Q: What does r2SCAN give for LiNp2VO8 (Cmmm)?
A: The first-neighbor distance r(V–O) is 1.84 Å, the first-neighbor distance r(Np–O) is 1.97 Å and the first-neighbor distance r(Li–O) is 1.99 Å.

Q: What does r2SCAN with spin–orbit coupling give for Pt5NiSb (P4/mmm)?
A: The Ni orbital moment for magnetization along the a axis is 0.052 μB and the orbital magnetic moment of nickel with spins along the b axis is 0.036 μB.

Task: estimate the r2SCAN+rVV10 result for Na5Br4Cl (Immm).
Answer: number of 4p electrons per bromine atom in filled states 5.7, barycentre of the filled part of the Br 4p band referenced to the valence band edge Ev -0.93 eV, number of 3p electrons per chlorine atom in filled states 5.8 and barycentre of the filled part of the Cl 3p band referenced to the valence band edge Ev -1.42 eV

Task: estimate the r2SCAN result for YPdIn2 (Cmcm).
Answer: hyperbolic bandwidth 0.00 eV and average interband dielectric loss factor ε″ over the 800–2500 nm band 30

Q: What does r2SCAN give for Cu7P (Fm-3m)?
A: The 450 nm reflectance is 64 %, the 550 nm reflectance is 70 %, the 633 nm reflectance is 75 % and the 650 nm reflectance is 77 %.

Task: estimate the r2SCAN result for InAu8Ag2 (C2/m).
Answer: second-order elastic constant C44 21.5 GPa, second-order elastic constant C55 25.5 GPa, second-order elastic constant C66 16.1 GPa, second-order elastic constant C15 11.9 GPa, second-order elastic constant C25 -8.9 GPa and second-order elastic constant C35 7.3 GPa

Q: What does r2SCAN give for Mo3Ta5 (P4/mmm)?
A: The volume is 17.0 Å3/atom.

Q: What does r2SCAN give for V3Ta2Si (R-3m)?
A: The 450 nm reflectance is 56 %, the 550 nm reflectance is 61 %, the 633 nm reflectance is 56 % and the 650 nm reflectance is 55 %.

Q: What does HSE06 give for RhGeSb (P2_1/c)?
A: The theoretical bandgap is 0.00 eV.

Q: What does r2SCAN give for AlAu6Zr (C2/m)?
A: The hyperbolic bandwidth is 0.00 eV and the average interband dielectric loss factor ε″ over the 800–2500 nm band is 46.

Q: What does r2SCAN give for W5Nb (Cmmm)?
A: The ε1 at 633 nm is -2.5 and the optical dielectric constant (imaginary part, 633 nm) is 25.

Task: estimate the r2SCAN+rVV10 result for BiLa3Sb2 (Immm).
Answer: occupied Bi 6p band center relative to the Fermi level -1.56 eV, number of 5s electrons per antimony atom in filled states 1.5, occupied Sb 5s band center relative to the Fermi level -8.50 eV, number of 5p electrons per antimony atom in filled states 3.8 and occupied Sb 5p band center relative to the Fermi level -1.69 eV

Q: What does r2SCAN give for AlAuNb4 (Cmmm) (remark: metallic, and in good metals electrons carry most of the heat)?
A: The bulk/shear modulus ratio is 2.86, the longitudinal sound velocity is 5.10 km s⁻¹, the transverse acoustic velocity is 2.49 km s⁻¹, the vm is 2.80 km s⁻¹, the Debye temperature is 322 K and the minimum lattice thermal conductivity κ_min is 0.84 W/mK.

Q: What does r2SCAN give for D019 Fe3Ga (P63/mmc)?
A: The interband part of Im ε(ω) at a photon energy of 3 eV is 14 and the interband part of Im ε(ω) at a photon energy of 5 eV is 6.5.

Q: What does r2SCAN+U give for Na-ordered P2-Co2NaO4?
A: The magnetization M is 0.00 μB/atom.

Q: What does HSE06 give for Au7La3Si4 (C2/m)?
A: The theoretical bandgap is 0.00 eV.